With r²SCAN, we obtain for wz-AlN:Mg,Si with 16.7% Mg and 16.7% Si as percentages of all cation sites ((0001) film, 0% biaxial strain, one Al32Mg8Si8N48 SQS) (remark: the same calculation in r2SCAN+rVV10 missed its lab check) a basal-plane high-frequency permittivity ε∞,11, 3 ∥ c of 4.22 and an electronic dielectric constant along [0001] of 4.40.
With r2SCAN ΔSCF, we obtain for a Zn atom (neighbours O at 1.93, 1.94, 1.99 and 2.06 Å; nearest metal In at 2.96 Å; 2.71 Å from the defect) at interstitial H (charge +1; as a hydroxyl; nearest metals Ga at 2.4 Å, Zn at 2.7 Å, Zn at 2.8 Å, Zn at 2.9 Å and Ga at 3.0 Å) in amorphous mixed oxide of indium, gallium and zinc in the atomic proportions 3:1:1 (remark: not checked against measurements; a learned potential made the glass; without the cell's charged background, about 0.2 eV higher per unit of positive charge) a ΔEB(Zn 2p) with respect to the pristine-film Zn average of 0.27 eV.